First-principles data

With HSE06, we obtain for CaY2PdO6 in P2_1/c a calculated smallest direct gap of 3.66 eV and a calculated band gap with SOC of 3.52 eV.
Calculations on K3Mg2CoF9 in P-3m1 with r2SCAN+U yield a net spin moment of 0.20 Bohr magnetons per atom.